Simulation summary

crystal  system  functional  remark  result
the reaction Ru(tmm)(CO)3* → Ru(CH2C(CH)CH2)(CO)3* + H* on Al/Ru-terminated RuAl(110)  tmm: trimethylenemethane  rev-vdW-DF2  this method puts whole depositions too far uphill; a pose with a barely broken bond is lower; a ligand is bound by another atom than usual  reaction energy relative to isolated adsorbed species, without coadsorbate interactions -1.48 eV
reaction HI* → H* + I* on Ir(111) precovered with 1.9 hfac per nm²  1.61 nm² cell, hfac: hexafluoroacetylacetonate  rev-vdW-DF2  not checked against measurements  reaction energy relative to isolated adsorbed species, without coadsorbate interactions -1.59 eV
amorphous-phase SrTiO₃  reaction Sr-O + H2 → Sr-H + H-O of one molecule with one Sr-O bond, min. found across such bonds  r2SCAN+rVV10  this method missed its lab check on reaction energies; a learned potential made the glass; the search is unsure in glasses with a metal; reducing the cations instead may be far more favourable; the attacked bond doesn't fully break  overall reaction energy from the free gas molecule and guest-free glass to the product (negative if downhill) 0.08 eV
reaction SiH₃CH₃* → CH₃* + SiH₃* on Si-terminated Mo₃Si(110) precovered with 3.7 N(CH₃)₂ per nm²  surface cell area 1.35 nm²  rev-vdW-DF2  not checked against measurements; the layer rearranges into a higher form than its reference, and a lower one may exist; the search may have missed a lower arrangement of the layer  reaction energy relative to isolated adsorbed species, without coadsorbate interactions 0.74 eV
Si(100)-(2×1), with one Cl on each dimer atom  etch step (*Si)2SiCl2 + Br(g) → (*Si)SiBrCl2 + *Si• (Br• breaking the Si-Si back bond; once the site has reacted with 1 Cl2), 1.18 nm² cell  HSE06-D3(BJ)//r2SCAN+rVV10  not checked against measurements; includes the strain of a crowded layer; the path was followed in a higher electronic state; without the halogen atom's spin-orbit coupling  energy change from the separated reactants to the product -1.91 eV
uncovered AlN (101̄0) crystal face  etch step *AlCl + HCl(g) → *AlCl-Cl + H (on 1 N), where Cl is shared with Al (HCl splitting its H-Cl bond; once the site has reacted with 1 HCl), 0.93 nm² surface cell  HSE06-D3(BJ)//r2SCAN+rVV10  not checked against measurements; other bonds change too; the product isn't quite the equation's  E_rxn (product minus isolated reactants) -2.97 eV
reaction ZrCpCl3* → ZrCpCl2* + Cl* on Al-terminated D023-ZrAl3(110)  -  rev-vdW-DF2  this method puts whole depositions too far uphill  reaction energy relative to isolated adsorbed species, without coadsorbate interactions -0.51 eV
CH₃I* → CH₃* + I* on the Si/Ti-terminated C54-TiSi₂(131) surface (lattice parameters a < b < c)  -  rev-vdW-DF2  not checked against measurements  reaction energy relative to isolated adsorbed species, without coadsorbate interactions -1.51 eV
*CH₃NC(CH₃)NCH₂O → *CH₃NC(CH₃)NCH₂ + *O over Cu(111)  -  RPBE//rev-vdW-DF2  not checked against measurements  reaction energy relative to isolated adsorbed species, without coadsorbate interactions 0.84 eV
*Rh(CH₂CHCH₂) → *Rh(CH₂CHCH) + *H over Rh(100)  -  rev-vdW-DF2  this method puts whole depositions too far uphill  reaction energy relative to isolated adsorbed species, without coadsorbate interactions -0.11 eV
reaction Al(iPr-amd)Cl* → AlCl* + iPr-amd* on Al-terminated NiAl(100)  iPr-amd: N,N'-diisopropylacetamidinate  RPBE//rev-vdW-DF2  this method puts whole depositions too far uphill  reaction energy relative to isolated adsorbed species, without coadsorbate interactions -1.02 eV
surface-fluorinated α-Al₂O₃(0001), 10.2 F nm⁻²  ligand transfer F* + SiCl4 → Cl* + SiFCl3, which hands Cl to a top Al atom (originally bonded to 2 O and 2 F; already with 1 Cl in place of as many F), 1.37 nm² surface cell  rev-vdW-DF2//r2SCAN+rVV10  not checked against measurements; other bonds change too; the product has a lower form; the starting surface has a lower form  reaction energy from the separated reactants to the separated products 2.16 eV; desorption energy (E_des) of the gas-phase product 1.60 eV
amorphous-phase HfO₂  reaction Hf-O + H2S → Hf-SH + H-O of one molecule with one Hf-O bond, single reaction site chosen for low ETS and low E_product, 2.08 Å bond, first shell of attacked Hf: 6 O, of leaving O: 3 Hf, θ at O = 106° and 147° relative to the bond  PBE0-D3(BJ) on r2SCAN+rVV10 geometries  the same calculation in r2SCAN+rVV10 missed its lab check on reaction energies; a learned potential made the glass; other bonds change too; the search is unsure in glasses with a metal; the attacked bond doesn't fully break  overall reaction energy from the free gas molecule and guest-free glass to the product (negative if downhill) -0.13 eV
W(110) with its terrace covered by 0.9 F per nm²  etch step *WOF2 + *F → WOF3(g) (the W is an adatom, and takes F from the terrace), 1.13 nm² surface cell  rev-vdW-DF2//r2SCAN+rVV10  not checked against measurements; the open-shell product is less sure  net reaction energy after product desorption 4.43 eV; desorption energy (E_des) of the gas-phase product 4.09 eV; desorption energy of the gas-phase product from its most stable adsorbed configuration found 4.55 eV
NH₂/NH-terminated β-Si₃N₄(101̄0) (4.5 NH₂/nm², 4.5 NH/nm²)  etch step (*N)2SiF2 + HF(g) → (*N)SiF3 + *NH (HF breaking the Si-N back bond; once the site has reacted with 1 HF), 1.32 nm² surface cell  HSE06-D3(BJ)//r2SCAN+rVV10  not checked against measurements; other bonds change too  product energy relative to the separated reactants at the best site found -1.17 eV
clean platinum (111) surface  reaction NMe2* + H* → HNMe2 (ligand's removal by adsorbed hydrogen; following HNMe2 → NMe2* + H*), 1.07 nm² surface cell  r2SCAN+rVV10  not checked against measurements; its electronic state is in doubt  energy of reaction to the separated products 1.05 eV; ΔE_rxn (adsorbed products, before desorption) -0.65 eV; E_des of the gaseous product 1.70 eV
amorphous-phase GeSe₂  reaction Ge-Se + HCl → Ge-Cl + H-Se of one molecule with one Ge-Se bond, min. found across such bonds  PBE0-D3(BJ) on r2SCAN+rVV10 geometries  the same calculation in r2SCAN+rVV10 missed its lab check on reaction energies; a learned potential made the glass  overall reaction energy from the free gas molecule and guest-free glass to the product (negative if downhill) -0.29 eV
RhCl₂* → RhCl* + Cl* on I-precovered Al/Rh-terminated RhAl(110) (4.9 I/nm²)  surface cell area 1.01 nm²  r2SCAN+rVV10//rev-vdW-DF2  this method puts whole depositions too far uphill  reaction energy relative to isolated adsorbed species, without coadsorbate interactions -0.49 eV
reaction Al(CH₃)₂I* → Al(CH₃)I* + CH₃* on Al/Cu-terminated η2-CuAl(001) (axes b < c < a)  -  optB88-vdW//rev-vdW-DF2  this method puts whole depositions too far uphill  reaction energy relative to isolated adsorbed species, without coadsorbate interactions -0.13 eV
reaction Hf(CH3)(Cp)* → Hf(CH3)* + (Cp)* on Hf/N-terminated HfN(100)  -  rev-vdW-DF2  this method puts whole depositions too far uphill  reaction energy relative to isolated adsorbed species, without coadsorbate interactions 1.24 eV
a-SiOC (9 at.% C, H-free, Si₄₂C₁₀O₆₄ supercell)  reaction Si-O + H2S → Si-SH + H-O of one molecule with one Si-O bond, one bond chosen as representative, 1.67 Å long, coordination 3 O + 1 C at the attacked Si and 2 Si at the leaving O, angle at that O 131°  r2SCAN on r2SCAN+rVV10 geometries  the same calculation in r2SCAN+rVV10 missed its lab check on reaction energies; the glass is a bond-switching model  overall reaction energy from the free gas molecule and guest-free glass to the product (negative if downhill) 1.58 eV
the reaction CH3NHCH* → CH3NHC* + H* on Co/Si-terminated CoSi2(110)  -  optB88-vdW//rev-vdW-DF2  not checked against measurements  reaction energy relative to isolated adsorbed species, without coadsorbate interactions 0.46 eV
the reaction cyclo[CH2CH2CH2CH2CH2CH2CH2CH2]* → cyclo[CH2CH2CH2CH2CH2CH2CH2CH]* + H* on Al/Cu-terminated θ-CuAl2(101)  -  rev-vdW-DF2  not checked against measurements  reaction energy relative to isolated adsorbed species, without coadsorbate interactions 0.19 eV
the reaction SiHCl3* → SiHCl2* + Cl* on Si-terminated tetragonal MoSi2(112) precovered with 1.8 C6H6 per nm²  1.65 nm² cell  rev-vdW-DF2  not checked against measurements; an adsorbed state may be short-lived  reaction energy relative to isolated adsorbed species, without coadsorbate interactions -1.00 eV
hexagonal La₂O₃(0001) with no adsorbates  etch step *La + *OH + HF(g) → *La-F + H2O(g) (HF turning OH into H2O; once the site has reacted with 1 HF), 1.20 nm² surface cell  rev-vdW-DF2//r2SCAN+rVV10  not checked against measurements  reaction energy from separated reactants to separated products -0.69 eV
otherwise uncovered (110) surface of AlSb  reaction CH3* + H* → CH4(g) (recombinative desorption) at two bonded surface atoms (Al-CH3 and Sb-H), 1.61 nm² surface cell  RPBE//r2SCAN+rVV10  not checked against measurements  energy of reaction to the separated products -0.54 eV; ΔE_rxn (adsorbed products, before desorption) -0.43 eV; E_des of the gaseous product -0.12 eV
reaction CH₃OH* → CH₃* + OH* on Ru(0001) precovered with 1.3 PhEt per nm²  1.59 nm² cell, PhEt: ethylbenzene  rev-vdW-DF2  not checked against measurements  reaction energy relative to isolated adsorbed species, without coadsorbate interactions -0.83 eV
InF3(01-12)  ligand transfer F* + AlCl(CH3)2 → Cl* + AlF(CH3)2, which hands Cl to a top In atom (originally bonded to 6 F; already with 1 Cl in place of as many F), 1.17 nm² cell  RPBE//r2SCAN+rVV10  not checked against measurements; other bonds change too  E(separated products) − E(most strongly bound state found) 1.33 eV
MoBr₄* + SiI₃* -> MoBr₃* + SiBrI₃* on Si-terminated Mo₅Si₃ (110)  -  r2SCAN+rVV10//rev-vdW-DF2  this method puts whole depositions too far uphill  reaction energy relative to isolated adsorbed species, without coadsorbate interactions -1.96 eV
GaF₃(011̄2) with an extra GaF₃ formula unit  ligand transfer F* + HCl → Cl* + HF, which hands Cl to the added Ga atom (originally bonded to 6 F), 2.01 nm² surface cell  HSE06-D3(BJ)//r2SCAN+rVV10  not checked against measurements; a surface atom is also pulled from its site  reaction energy from the separated reactants to the adsorbed products, before desorption -1.43 eV
α-cristobalite SiO₂(101) with single silanols (one OH per surface Si) at 4.9 per nm²  reaction O-SiMe(OMe)2* + O3 → O-Si(OMe)2(OOOMe)* (oxidant's insertion; following O-H* + SiMe(OMe)3 → O-SiMe(OMe)2* + MeOH; the grafted Si is bonded to one O of the surface), 1.63 nm² surface cell  rev-vdW-DF2//r2SCAN+rVV10  not checked against measurements; other bonds change too  energy change on going from the separated reactants to the product -2.53 eV
reaction Ru(Me-amd)2(CO)2* + H* → Ru(Me-amd)(CO)2* + HMe-amd* on Ru/Si-terminated CsCl-type RuSi(110)  HMe-amd: N,N'-dimethylacetamidine, Me-amd: N,N'-dimethylacetamidinate  RPBE//rev-vdW-DF2  this method puts whole depositions too far uphill  reaction energy relative to isolated adsorbed species, without coadsorbate interactions -2.22 eV